Ca3GaO [Pm-3m], +1.6% biaxial strain in the (001) plane, other dimensions held by r2SCAN => DOS near EF (about ±0.2 eV) 0.646 states/eV per atom, E_strained − E_unstrained 4.242 meV atom⁻¹, average in-plane stress (tensile positive) 1.892 GPa
T′-phase La2CuO4, under biaxial strain of -2.25% in the (100) plane by AM05 => DOS near EF (about ±0.2 eV) 0.159 states/eV per atom, E_strained − E_unstrained 9.793 meV atom⁻¹, average in-plane stress (tensile positive) -4.882 GPa
Ga2AlAsSb2 [I-4m2] by OFR2 => DOS near EF (about ±0.2 eV) 0.362 states/eV per atom
Ti2Ag intermetallic [I4/mmm], +2% uniaxial deformation along [100], cell otherwise fixed by r2SCAN => DOS near EF (about ±0.2 eV) 0.572 states/eV per atom, mean carrier speed at the Fermi energy 3.741 10⁵ m/s, E_strained − E_unstrained 4.289 meV atom⁻¹, uniaxial normal stress (compression negative) 3.996 GPa